r2SCAN on r2SCAN+rVV10 geometries predicts that a C atom (in C5H9O2; bonded to H, O and 2 C) of reacted acetylacetone (enol) (turned into C5H9O2 (with H from the slab, on Si)) on α-cristobalite SiO2(101) with 4.9 Si-H per nm² (coverage 0.61 per nm²) (remark: other products may be lower) has a Bader effective charge of carbon in the ground state of 0.47 e, an atoms-in-molecules (AIM) charge on C with the core vacancy present and its charge counted of -0.62 e and a Bader electrons gained by the adsorbate upon core-hole creation (overestimates the charge transfer) of 0.10.